CdHgSe2Te2Zn2 (space group Pm) by GAM -> bulk modulus 34 GPa
CoMg4 (space group Pm-3m) by PET-OMat-S (machine-learned potential) -> bulk modulus 43 GPa
C2TiV2 (space group Immm) by MACE-MPA-0 (machine-learned potential) -> bulk modulus 197 GPa
AgSbS2 (space group Pnma) by DFT (PBEsol) -> bulk modulus 43 GPa
Ca3PClI2 (space group P4/mmm) by PBEsol+D3(BJ) -> bulk modulus 40 GPa
RhMn3Se8 (space group P-3m1) by rVV10 -> bulk modulus 46 GPa
Mn2O6Ti (space group P-31m) by DFT (PBEsol) (remark: not the ground state) -> bulk modulus 242 GPa
Bi4Br3IPb8 (space group R-3m) by PET-MAD-S 1.6 (machine-learned potential) -> bulk modulus 31 GPa